cubic Si(110) with a rhombohedral BiAlO3(11-20) overlayer by r2SCAN+rVV10 with HSE06 band edges => valence offset (film less substrate) -2.79 eV, conduction offset (film less substrate) -0.225 eV
antiperovskite Sr3BiN(110)/orthorhombic Zn2SnO4(100) [spinel (110)] interface by r2SCAN+rVV10 => work of separation 2.48 J/m², shortest distance across 1.87 Å, interface dipole -2.91 eV
scheelite-type CaZnF4(101) with a rhombohedral LiRhO2(0001) overlayer by r2SCAN+rVV10 with HSE06 band edges => valence offset (film less substrate) 4.62 eV, conduction offset (film less substrate) 0.177 eV
Bi3Zr in contact with a-Al2O3 by r2SCAN (remark: a learned potential made the glass; this method failed a lab check: effective work function on HfO₂) => effective work function 4.17 eV
Sr-terminated SrSnO3(010) (orthorhombic perovskite type)–Re(0001) interface by r2SCAN+rVV10 => spacing 2.43 Å
W(110) on Nb2O5(100) (B-type pentoxide structure) by r2SCAN+rVV10 => spacing 1.45 Å
TiO2(110) [P4_2/mnm] with a 4H SiC(10-10) overlayer by r2SCAN+rVV10 with HSE06 band edges => valence offset (film less substrate) 2.16 eV, conduction offset (film less substrate) 1.92 eV
Li2HfF6 (space group #162) by r2SCAN => shear modulus 43 GPa, Young's modulus 106 GPa
α-Pt2Si(101)/tetragonal TeO2(100) interface by r2SCAN+rVV10 (remark: this method failed a lab check: work of separation) => work of separation 0.512 J/m²
hexagonal Ta5N6(0001)/orthorhombic W2C(010) interface, lattice match 2 by r2SCAN+rVV10 => work of separation 3.11 J/m², shortest distance across 2.14 Å
Ca-terminated CaTiO3(010) (orthorhombic perovskite type)–Sb(0001) interface by r2SCAN+rVV10 (remark: this method failed a lab check: a work of adhesion's change between two substrates) => work of separation 0.370 J/m², work of adhesion (at most twice the metal's surface energy) 0.368 J/m², contact angle 77.0 degrees
rhombohedral AlF3(10-14) with a X1-La2SiO5(100) overlayer, lattice match 2 by r2SCAN+rVV10 with HSE06 band edges => valence offset (film less substrate) 4.76 eV, conduction offset (film less substrate) 0.255 eV